Calculated properties

DLPNO-CCSD(T)/CBS//B3LYP-D4 plus ωB97M-V/SMD solvation gives the aqueous-phase hydrolysis of the Si-O linkage by water in the Si(OH)F2-OSiH3 cluster representing SiO2 (extra explicit H2O: 3, medium: pure water, mechanism: associative) (remark: this method missed its lab check) a Gibbs free energy of the reactant complex relative to the separated reactants at 25 °C of 16.7 kJ/mol, a Gibbs free energy of the first transition state (Si-O bond formation) relative to the separated reactants at 25 °C of 31.0 kJ/mol, a free energy of intermediate 1 (adduct) at 25 °C with respect to the separated reactants of 23.9 kJ/mol, a free energy of intermediate 2 (an adduct) with respect to the isolated reactants at 25 °C of 42.7 kJ/mol, a relative Gibbs energy of the third transition state (hydrogen transfer, 25 °C, separated reactants = 0) of 50.2 kJ/mol and a G(INT3, adduct) − G(separated reactants) at 25 °C of 48.2 kJ/mol.

DLPNO-CCSD(T)/CBS//B3LYP-D4 plus ωB97M-V/SMD solvation gives the aqueous cleavage of the Si-O bond of Si(OH)3-OH by HF2⁻ (no further explicit waters, etchant at 1 mol/L, associative path) (remark: this method missed its lab check; with so few waters the separated reactants lie too high, so the etchant seems too reactive) a Gibbs free energy of the reactant complex relative to the separated reactants at 25 °C of -7.4 kJ/mol, a Gibbs free energy of the first transition state (Si-F bond formation) relative to the separated reactants at 25 °C of 28.2 kJ/mol, a Gibbs free energy of the intermediate (adduct) relative to the separated reactants at 25 °C of 6.9 kJ/mol, a ΔG(separated reactants → TS2) for Si–O bond cleavage with transfer of hydrogen at 25 °C of 19.0 kJ/mol and a relative Gibbs energy of the post-reaction complex (25 °C, separated reactants as zero) of -36.6 kJ/mol.

PBE0-D3(BJ)/SMD//B3LYP-D4 predicts that Sn–O bond cleavage in Sn(CH3)(OH)2-OSn(OH)2CH3 (tin-oxo photoresist cluster model) by HF in aqueous solution (1 M etchant, 3 more waters treated explicitly, bond from the metal to the incoming group forms first) (remark: this method missed its lab check; includes the metal's uptake of water; the metal may hold too few waters; forms with a further bridge, which can be much lower, were left out) has a Gibbs free energy of the reactant complex relative to the separated reactants at 25 °C of -6.0 kJ/mol, a Gibbs free energy of the first transition state (Sn-F bond formation) relative to the separated reactants at 25 °C of -3.0 kJ/mol, a Gibbs free energy of the first intermediate (bond intact, new non-water ligand on the metal) relative to the separated reactants at 25 °C of -32.3 kJ/mol, a Gibbs free energy change from the isolated reactants to the second transition state (involving 2 H transfers) at 25 °C of 1.6 kJ/mol, a Gibbs free energy of the second intermediate (bond intact, new non-water ligand on the metal) relative to the separated reactants at 25 °C of -36.1 kJ/mol and a relative free energy of TS3 (3 H transfers, 25 °C, isolated reactants = 0) of -0.9 kJ/mol.

LC-ωPBE-D3(BJ)/SMD//B3LYP-D4 predicts that the neutral hydrolysis of the Si-O bond in the silicon oxynitride cluster model Si(NH2)3-OSiH3 in water (extra explicit H2O: 3, medium: pure water, mechanism: associative) (remark: this method missed its lab check) has a Gibbs free energy of the reactant complex relative to the separated reactants at 25 °C of 8.3 kJ/mol, a Gibbs free energy of the first transition state (Si-O bond formation and H transfer) relative to the separated reactants at 25 °C of 65.8 kJ/mol, a free energy of intermediate 1 (adduct) at 25 °C with respect to the separated reactants of 64.1 kJ/mol, a free energy of intermediate 2 (an adduct) with respect to the isolated reactants at 25 °C of -13.1 kJ/mol, a relative Gibbs energy of the third transition state (hydrogen transfer, 25 °C, separated reactants = 0) of 6.4 kJ/mol and a G(INT3, adduct) − G(separated reactants) at 25 °C of -10.8 kJ/mol.

PBE0-D3(BJ)/SMD//B3LYP-D4 gives the reaction of H2O2 with Sc(OH)2(H2O)–OSc(OH)2(H2O) (model compound for Sc2O3) in water that cleaves the Sc–O linkage but not the reagent's O–O bond (1 M etchant, 3 more waters treated explicitly, bond from the metal to the incoming group forms first) (remark: this method missed its lab check; includes the metal's uptake of water; the metal may hold too few waters; forms with a further bridge, which can be much lower, were left out) a Gibbs free energy of the reactant complex relative to the separated reactants at 25 °C of -52.8 kJ/mol, a Gibbs free energy of the first transition state (Sc-O bond formation) relative to the separated reactants at 25 °C of -30.7 kJ/mol, a Gibbs free energy of the first intermediate (bond intact, new non-water ligand on the metal) relative to the separated reactants at 25 °C of -48.7 kJ/mol, a relative Gibbs energy of TS2 (hydrogen transfer, 25 °C, separated reactants as zero) of -45.3 kJ/mol, a Gibbs free energy of the second intermediate (bond intact, new non-water ligand on the metal) relative to the separated reactants at 25 °C of -61.4 kJ/mol and a ΔG(separated reactants → Sc-O cleavage TS3) at 25 °C of -25.7 kJ/mol.

PBE0-D3(BJ)/SMD//B3LYP-D4 gives Si-Si scission by OH⁻(aq) (Si model cluster: Si(OH)3-SiH3) (explicit solvation by 4 further H2O, 1 mol dm⁻³ etchant, by an associative mechanism) (remark: this method missed its lab check) a Gibbs free energy of the reactant complex relative to the separated reactants at 25 °C of -25.1 kJ/mol, a Gibbs free energy of the first transition state (Si-O bond formation) relative to the separated reactants at 25 °C of 33.9 kJ/mol, a Gibbs free energy of the intermediate (adduct) relative to the separated reactants at 25 °C of 16.8 kJ/mol, a TS2 free energy referenced to the infinitely separated reactants (Si–Si bond rupture and H transfer, 25 °C) of 24.7 kJ/mol and a relative Gibbs energy of the post-reaction complex (25 °C, separated reactants as zero) of -104.9 kJ/mol.

PBE0-D3(BJ)/SMD//B3LYP-D4 predicts that the reaction of the silicon oxynitride model cluster Si(NH2)(OH)2-OSiH3 with H3PO4 in water to break the Si–O bond (explicit solvation by 3 further H2O, 1 mol dm⁻³ etchant, by an associative mechanism) (remark: this method missed its lab check) has a Gibbs free energy of the reactant complex relative to the separated reactants at 25 °C of -13.4 kJ/mol, a free energy of intermediate 1 (adduct) at 25 °C with respect to the separated reactants of -37.7 kJ/mol, a free energy of intermediate 2 (an adduct) with respect to the isolated reactants at 25 °C of 18.4 kJ/mol, a ΔG(separated reactants → Si-O cleavage TS3) at 25 °C of 29.9 kJ/mol and a relative Gibbs energy of the post-reaction complex (25 °C, separated reactants as zero) of 4.4 kJ/mol.

ωB97M-V/SMD//B3LYP-D4 predicts that the aqueous cleavage of the Ge-H bond of GeH(GeH3)2-H (a cluster model of germanium) by water (3 further explicit waters, in pure water, direct path with no adduct) (remark: this method missed its lab check) has a Gibbs free energy of the reactant complex relative to the separated reactants at 25 °C of 21.0 kJ/mol, an activation free energy ΔG‡ for Ge–H scission with Ge–O bond formation and 4 H transfers at 25 °C (referenced to infinitely separated reactants) of 189.2 kJ/mol and a relative Gibbs energy of the post-reaction complex (25 °C, separated reactants as zero) of 21.7 kJ/mol.

r²SCAN-D4/SMD//B3LYP-D4 predicts that the aqueous oxidation of the Si-Si bond of Si(SiH3)(OH)2-SiH3 (a cluster model of silicon) by H2O2 with H3O⁺ (stepwise oxidation mechanism, with 3 additional explicit waters, etchant as a preformed complex at 1 M) (remark: this method missed its lab check) has a Gibbs free energy of the reactant complex relative to the separated reactants at 25 °C of 1.3 kJ/mol, a Gibbs free energy of the intermediate (adduct) relative to the separated reactants at 25 °C of 48.4 kJ/mol, a ΔG(isolated reactants → TS2) at 25 °C (Si-O formation, Si-Si and O-O cleavage and 3 H transfers in TS2) of 50.7 kJ/mol and a relative Gibbs energy of the post-reaction complex (25 °C, separated reactants as zero) of -534.1 kJ/mol.

ωB97M-V/SMD//B3LYP-D4 gives the aqueous cleavage of the Ti-N bond of Ti(OOH)(OH)2-NHTi(OH)3 (a cluster model of titanium nitride in peroxide) by water (hydrolysis in pure water, 3 additional explicit water molecules) (remark: this method missed its lab check; includes the metal's uptake of water; the metal may hold too few waters; forms with a further bridge, which can be much lower, were left out) a Gibbs free energy of the reactant complex relative to the separated reactants at 25 °C of -14.6 kJ/mol, a ΔG(separated reactants → TS, 25 °C) for concerted Ti–O formation, Ti–N cleavage and H transfer of 8.6 kJ/mol and a relative Gibbs energy of the post-reaction complex (25 °C, separated reactants as zero) of -76.4 kJ/mol.

r²SCAN-D4/SMD//B3LYP-D4 predicts that the aqueous cleavage of the Si-O bond of Si(CH3)3-OSi(OH)3 (a cluster model of a silylated oxide or low-k film) by HF with HCl (3 further explicit waters, etchant at 1 mol/L, its parts already together, direct path with no adduct) (remark: this method missed its lab check) has a Gibbs free energy of the reactant complex relative to the separated reactants at 25 °C of 9.1 kJ/mol, a Gibbs free energy of the transition state (Si–F formation, Si–O cleavage, 2 H transfers) relative to the separated reactants at 25 °C of 94.9 kJ/mol and a relative Gibbs energy of the post-reaction complex (25 °C, separated reactants as zero) of 7.5 kJ/mol.

LC-ωPBE-D3(BJ)/SMD//B3LYP-D4 gives the oxidative reaction of the HO2⁻ ion with the Ge–Ge linkage of Ge(GeH3)3–GeH3 (a molecular model of germanium) in aqueous medium (multistep oxidation in 1 M etchant with 3 extra explicit solvent waters) (remark: this method missed its lab check) a Gibbs free energy of the reactant complex relative to the separated reactants at 25 °C of 14.2 kJ/mol, a Gibbs free energy of the intermediate (bond cleaved, nothing in its place) relative to the separated reactants at 25 °C of 90.6 kJ/mol, a Gibbs energy of the second transition state relative to the separated reactants (Ge-O forms and O-O breaks, 25 °C) of 148.0 kJ/mol and a relative Gibbs energy of the post-reaction complex (25 °C, separated reactants as zero) of -305.9 kJ/mol.

r²SCAN-D4/SMD//B3LYP-D4 gives Si-H scission by F⁻ (aq., SiH(SiH3)2-H cluster for Si) (1 further explicit water, etchant at 1 mol/L, associative path) (remark: this method missed its lab check; with so few waters the separated reactants lie too high, so the etchant seems too reactive) a Gibbs free energy of the reactant complex relative to the separated reactants at 25 °C of 17.0 kJ/mol, a Gibbs free energy of the first transition state (Si-F bond formation) relative to the separated reactants at 25 °C of 24.7 kJ/mol, a Gibbs free energy of the intermediate (adduct) relative to the separated reactants at 25 °C of 9.4 kJ/mol, a Gibbs free energy of TS2 (Si–H bond cleavage with H transfer) relative to the separated reactants at 25 °C of 66.1 kJ/mol and a relative Gibbs energy of the post-reaction complex (25 °C, separated reactants as zero) of -36.4 kJ/mol.

r²SCAN-D4/SMD//B3LYP-D4 gives F⁻-induced Si–N bond scission in Si(NH2)(OH)2-NHSiH3 (a cluster representing silicon nitride) in water (explicit solvation by 3 further H2O, 1 mol dm⁻³ etchant, by an associative mechanism) (remark: this method missed its lab check) a Gibbs free energy of the reactant complex relative to the separated reactants at 25 °C of 9.6 kJ/mol, a Gibbs free energy of the first transition state (Si-F bond formation) relative to the separated reactants at 25 °C of 37.1 kJ/mol, a free energy of intermediate 1 (adduct) at 25 °C with respect to the separated reactants of 28.6 kJ/mol, a relative Gibbs energy of TS2 (hydrogen transfer, 25 °C, separated reactants as zero) of 54.2 kJ/mol, a free energy of intermediate 2 (an adduct) with respect to the isolated reactants at 25 °C of 47.6 kJ/mol and a relative Gibbs energy of the third transition state (hydrogen transfer, 25 °C, separated reactants = 0) of 48.5 kJ/mol.

ωB97M-V/C-PCM//B3LYP-D4 predicts that Si–Si bond cleavage in the silicon cluster model Si(SiH3)(OH)2-SiH3 by HF with HCl in aqueous solution (associative reaction path, 1 M etchant as a preformed complex, 3 added explicit waters) (remark: this method missed its lab check) has a Gibbs free energy of the reactant complex relative to the separated reactants at 25 °C of 18.6 kJ/mol, a Gibbs free energy of the first transition state (Si-F bond formation and H transfer) relative to the separated reactants at 25 °C of 72.1 kJ/mol, a Gibbs free energy of the intermediate (adduct) relative to the separated reactants at 25 °C of 71.0 kJ/mol, a G(TS2) − G(separated reactants) for Si–Si breaking with 2 H transfers at 25 °C of 102.1 kJ/mol and a relative Gibbs energy of the post-reaction complex (25 °C, separated reactants as zero) of -116.7 kJ/mol.

LC-ωPBE-D3(BJ)/SMD//B3LYP-D4 predicts that the aqueous-phase hydrolysis of the Si-N linkage by water in the Si(CH3)3-NHSiH3 cluster representing SiCN (neat H₂O, direct path not via an adduct, 3 added explicit H₂O) (remark: this method missed its lab check) has a Gibbs free energy of the reactant complex relative to the separated reactants at 25 °C of 18.4 kJ/mol, a ΔG(separated reactants → TS, 25 °C) for concerted Si–O formation, Si–N cleavage and H transfer of 121.2 kJ/mol and a relative Gibbs energy of the post-reaction complex (25 °C, separated reactants as zero) of -11.8 kJ/mol.

ωB97M-V/C-PCM//B3LYP-D4 gives the aqueous cleavage of the Si-O bond of Si(OH)2-O in the ring Si(OH)2O(Si(OH)2O) (a cluster model of strained SiO2) by OH⁻ (3 further explicit waters, etchant at 1 mol/L, associative path) (remark: this method missed its lab check) a Gibbs free energy of the reactant complex relative to the separated reactants at 25 °C of -41.1 kJ/mol, a G_rel of the 1st TS (Si–O formation with 2-fold H transfer, 25 °C, separated reactants as reference) of -0.4 kJ/mol, a Gibbs free energy of the intermediate (adduct) relative to the separated reactants at 25 °C of -68.4 kJ/mol, a ΔG‡(TS2) with respect to the separated reactants for Si–O bond scission at 25 °C of -65.8 kJ/mol and a relative Gibbs energy of the post-reaction complex (25 °C, separated reactants as zero) of -116.7 kJ/mol.

LC-ωPBE-D3(BJ)/SMD//B3LYP-D4 predicts that the aqueous cleavage of the Si-N bond of Si(NH2)(OH)2-N(SiH3)2 (a cluster model of silicon nitride) by F⁻ (3 further explicit waters, etchant at 1 mol/L, associative path) (remark: this method missed its lab check) has a Gibbs free energy of the reactant complex relative to the separated reactants at 25 °C of 24.1 kJ/mol, a Gibbs free energy of the first transition state (Si-F bond formation) relative to the separated reactants at 25 °C of 49.4 kJ/mol, a Gibbs free energy of the intermediate (adduct) relative to the separated reactants at 25 °C of 40.5 kJ/mol, a ΔG‡(TS2) with respect to the separated reactants for Si–N bond scission at 25 °C of 93.2 kJ/mol and a relative Gibbs energy of the post-reaction complex (25 °C, separated reactants as zero) of -2.6 kJ/mol.

ωB97M-V/C-PCM//B3LYP-D4 predicts that HF-mediated Si–O bond scission in aqueous Si(OH)3-OZr(OH)3 (a molecular model of zirconium silicate) (explicit solvation by 3 further H2O, 1 mol dm⁻³ etchant, by an associative mechanism) (remark: this method missed its lab check; includes the metal's uptake of water; the metal may hold too few waters; forms with a further bridge, which can be much lower, were left out) has a Gibbs free energy of the reactant complex relative to the separated reactants at 25 °C of -68.8 kJ/mol, a Gibbs free energy of the first transition state (Si-F bond formation and H transfer) relative to the separated reactants at 25 °C of -1.3 kJ/mol, a Gibbs free energy of the intermediate (adduct) relative to the separated reactants at 25 °C of -48.9 kJ/mol, a ΔG‡(TS2) with respect to the separated reactants for Si–O bond scission at 25 °C of -27.3 kJ/mol and a relative Gibbs energy of the post-reaction complex (25 °C, separated reactants as zero) of -45.9 kJ/mol.

ωB97M-V/SMD//B3LYP-D4 gives the acid hydrolysis reaction [PH(O)2–F]⁻(aq) + H3O⁺(aq) (P–F cleavage) (explicit solvation by 3 further H2O, 1 mol dm⁻³ etchant, by an associative mechanism) (remark: this method missed its lab check; probably too high, as the hydronium must stay beside the bond) a Gibbs free energy of the reactant complex relative to the separated reactants at 25 °C of 5.6 kJ/mol, a Gibbs free energy of the first transition state (P-O bond formation and H transfer) relative to the separated reactants at 25 °C of 88.2 kJ/mol, a free energy of intermediate 1 (adduct) at 25 °C with respect to the separated reactants of 87.7 kJ/mol, a free energy of intermediate 2 (an adduct) with respect to the isolated reactants at 25 °C of 49.8 kJ/mol, a Gibbs free energy of the third transition state (P–F cleavage with 2 H transfers) relative to the separated reactants at 25 °C of 67.8 kJ/mol and a relative Gibbs energy of the post-reaction complex (25 °C, separated reactants as zero) of -0.7 kJ/mol.

PBE0-D3(BJ)/SMD//B3LYP-D4 gives Ge–O bond cleavage in GeH2(SiH3)-OH (a cluster model of SiGe) by HF in aqueous solution (explicit solvation by 3 further H2O, 1 mol dm⁻³ etchant, by an associative mechanism) (remark: this method missed its lab check) a Gibbs free energy of the reactant complex relative to the separated reactants at 25 °C of 12.9 kJ/mol, a G_rel of the 1st TS (Ge–F formation with 4-fold H transfer, 25 °C, separated reactants as reference) of 60.9 kJ/mol, a Gibbs free energy of the intermediate (adduct) relative to the separated reactants at 25 °C of 15.2 kJ/mol and a relative Gibbs energy of the post-reaction complex (25 °C, separated reactants as zero) of 14.3 kJ/mol.

PBE0-D3(BJ)/SMD//B3LYP-D4 gives the aqueous cleavage of the Si-Si bond of SiH3-SiH3 (a cluster model of silicon) by water (helped by H3PO4) (direct reaction in 1 M etchant without forming an adduct, 3 extra explicit solvent waters) (remark: this method missed its lab check) a Gibbs free energy of the reactant complex relative to the separated reactants at 25 °C of 25.8 kJ/mol, a G(TS1) − G(separated reactants) for Si–O formation, Si–Si cleavage and H transfer at 25 °C of 138.1 kJ/mol, a Gibbs energy with respect to the infinitely separated reactants of the intermediate with the bond cleaved and a new group attached to the centre at 25 °C of 121.8 kJ/mol, a Gibbs free energy change from the isolated reactants to the second transition state (involving 3 H transfers) at 25 °C of 133.5 kJ/mol and a relative Gibbs energy of the post-reaction complex (25 °C, separated reactants as zero) of -32.0 kJ/mol.

ωB97M-V/SMD//B3LYP-D4 predicts that the aqueous cleavage of the Si-O bond of Si(OH)2-O in the ring Si(OH)2O(SiH2O)4 (a cluster model of SiO2) by water (helped by H3PO4) (3 further explicit waters, etchant at 1 mol/L, associative path) (remark: this method missed its lab check) has a Gibbs free energy of the reactant complex relative to the separated reactants at 25 °C of 9.8 kJ/mol, a Gibbs free energy of the first transition state (Si-O bond formation) relative to the separated reactants at 25 °C of 64.1 kJ/mol, a free energy of intermediate 1 (adduct) at 25 °C with respect to the separated reactants of 50.2 kJ/mol, a free energy of intermediate 2 (an adduct) with respect to the isolated reactants at 25 °C of 86.2 kJ/mol, a TS3 free energy vs. free reactants (H transfer with Si-O bond rupture, 25 °C) of 88.8 kJ/mol and a relative Gibbs energy of the post-reaction complex (25 °C, separated reactants as zero) of 33.2 kJ/mol.

DLPNO-CCSD(T)/CBS//B3LYP-D4 plus ωB97M-V/SMD solvation predicts that the aqueous cleavage of the Si-Si bond of SiH2(OH)-SiH2PH2 (a cluster model of phosphorus-doped silicon) by OH⁻ (explicit solvation by 3 further H2O, 1 mol dm⁻³ etchant, by an associative mechanism) (remark: this method missed its lab check) has a Gibbs free energy of the reactant complex relative to the separated reactants at 25 °C of -16.8 kJ/mol, a G_rel of the 1st TS (Si–O formation with 2-fold H transfer, 25 °C, separated reactants as reference) of 43.8 kJ/mol, a free energy of intermediate 1 (adduct) at 25 °C with respect to the separated reactants of 18.3 kJ/mol, a Gibbs energy of the 2nd intermediate with respect to the infinitely separated reactants at 25 °C (bond ruptured, new group attached to the centre) of -9.3 kJ/mol, a relative Gibbs energy of the third transition state (hydrogen transfer, 25 °C, separated reactants = 0) of 1.3 kJ/mol and a relative Gibbs energy of the post-reaction complex (25 °C, separated reactants as zero) of -101.8 kJ/mol.